Simulation summary

compound  space group  theory  compression modulus [GPa]
LiAl5Sb5I  Pmn21, #31  r²SCAN+rVV10  44
Mn2ScTaO6  P1  r²SCAN+U  139
ScIrMo6O16  Immm, #71  r²SCAN+U  240
Rh7PdZn6Te  P3m1, #156  DFT (r2SCAN)  182
CdP2O6N2H6  P21, #4  r²SCAN+D4  40
Hf6NTe2  P21  DFT (r2SCAN)  55
YPd4AgHg  I-4m2, #119  DFT (r2SCAN)  129
NaGe30MoTe32  R3m  r²SCAN+rVV10  37